We ran HSE06, on r²SCAN+rVV10's cells on Ba3F4Sb (space group P4/mmm) and found that its volume deformation potential aV of the HSE06 gap is -3.64 eV and its HSE06 bandgap pressure coefficient dE_g/dP is 72.6 meV per GPa.